Cs₃F₅Sn (Cm) was studied in HSE06, where its computed VBM–CBM gap equals 5.11 eV.
Within r2SCAN+rVV10, LaI (P63/mmc) is found to have a computed VBM–CBM gap of 0.00 eV.